Computed values

Within ωB97M-V//ωB97X-D3(BJ), the gas-phase dissociative ionization e⁻ + MoF3Cl → MoF2Cl + F⁺ + 2 e⁻ (remark: not checked against measurements) is found to have a thermochemical threshold energy at 0 K of 21.97 eV.
Within PBE0-D3(BJ)//ωB97X-D3(BJ), the gas-phase dissociative ionization e⁻ + Ti(NHMe)(OMe)3 → Ti(OMe)3 + NHMe⁺ (rearranged) + 2 e⁻ (remark: not checked against measurements) is found to have a thermochemical threshold energy at 0 K of 9.16 eV.
Within CCSD(T)//ωB97X-D3(BJ), the gas-phase dissociative ionization e⁻ + tBuNH2 → (CH3)2CNH2⁺ + CH3 + 2 e⁻ (parent molecule: tert-butylamine) is found to have a thermochemical threshold energy at 0 K of 8.77 eV.
Within ωB97M-V//ωB97X-D3(BJ), the gas-phase ion-pair formation e⁻ + SnMeBr → SnBr⁺ + CH3⁻ + e⁻ (remark: not checked against measurements) is found to have a thermochemical threshold energy at 0 K of 9.39 eV.